{"formula": "EuNbO3", "sg": "Imma", "xc": "r2SCAN", "5d-projected local density of states at the Fermi level per eV per europium atom": 0.060, "4f-projected local density of states at the Fermi level per eV per europium atom": 0.22, "4d-projected local density of states at the Fermi level per eV per niobium atom": 1.15, "2p-projected local density of states at the Fermi level per eV per oxygen atom": 0.063}
{"formula": "KTlPbS₂", "sg": "C2/m", "xc": "r2SCAN+rVV10", "electron effective mass mn* (density of states) [m_e]": 3.8, "effective density of states in the conduction band at 300 K [per cm³]": 1.9e+20, "ΔE to next CB [eV]": 0.34, "hole effective mass mh* [m_e]": 0.41, "mdh* [m_e]": 1.6, "effective density of states in the valence band at 300 K [per cm³]": 5.1e+19}
{"formula": "olivine MgNiSiO₄", "xc": "r2SCAN+U", "band-gap shift per unit pressure [meV/GPa]": 10.1, "calculated band-gap deformation potential dE_g/d ln V [eV]": -1.43, "calculated logarithmic volume derivative of the minimum direct bandgap [eV]": -1.43, "volume dependence of the magnetic moment, ∂ln m/∂ln V": 0.00, "modulus of hydrostatic compression [GPa]": 141}
{"formula": "SnTa₃Se₆", "sg": "P6₃/mcm", "xc": "r2SCAN", "density of states at the Fermi level with spin-orbit coupling [per eV per atom]": 0.30}
{"formula": "Sr₆Zn₅In", "sg": "Cmmm", "xc": "r2SCAN", "reflectance dip wavelength [nm]": 740, "reflectivity at the dip [%]": 58}
{"formula": "Ag₁₃Ga₂", "sg": "P-1", "xc": "r2SCAN", "average net Bader charge per Ag atom [e]": -0.04, "average net Bader charge per Ga atom [e]": 0.25}
{"formula": "La3BeCrS7", "sg": "P63", "xc": "r2SCAN with spin–orbit coupling", "MAE/V [MJ/m³]": -0.040, "magneto-crystalline anisotropy energy E_MCA [meV per magnetic atom]": -0.067}
{"formula": "La₂Pd₃PtSn₂", "sg": "P3m1", "xc": "r2SCAN", "average Bader volume of La [Å³]": 21.4, "average Bader volume of Pd [Å³]": 21.4, "average Bader volume of Pt [Å³]": 24.9, "average Bader volume of Sn [Å³]": 22.9}